iPrOH adsorbed on bare GaN(10-10), coverage 1.01 per nm², reacted: split into C3H7O (on Ga) and H (on N), 1 O-H bond opened by RPBE-D3//r2SCAN+rVV10 (remark: not checked against measurements; other products may be lower) => reactive adsorption energy from the gas (negative if exothermic) -2.21 eV